First-principles data

## Ca3BaSe4 (space group P4/mmm), at 6 GPa
DFT (r2SCAN) results
lowest optical phonon at the zone centre (negative if imaginary): 45.58 cm⁻¹
mean electronic relative permittivity: 5.278
long-wavelength refractive index (mean over directions): 2.297
birefringence (extraordinary less ordinary index): 0.001